Computed values

PtSi5C5Sn in P3m1 by SevenNet-l3i5 (machine-learned potential) → lowest ω_opt(Γ) (< 0 if imaginary) 53.75 cm-1
CaSrTi2O6 in P4/mmm by DFT (PBEsol) → lowest ω_opt(Γ) (< 0 if imaginary) -132.2 cm-1
Br1 Cu4 N1 in P-43m, #215 by SevenNet-l3i5 (machine-learned potential) → lowest ω_opt(Γ) (< 0 if imaginary) -66.17 cm-1
Li2 Pb1 in Fm-3m, #225 by PET-MAD-S 1.6 (machine-learned potential) → lowest ω_opt(Γ) (< 0 if imaginary) 252.9 cm-1